Calculated properties

Within r2SCAN+D3(BJ), ε-Ti2N is found to have a density of states within about 0.2 eV of the Fermi level of 0.445 states/eV per atom.
CrGa3 in I4/mmm (on the lattice of CrAl3) was studied in r2SCAN+rVV10, where its density of states within about 0.2 eV of the Fermi level equals 0.310 states/eV per atom, its spin polarisation near the Fermi level equals -7.95 % and its largest spin moment on one atom equals 2.942 μB.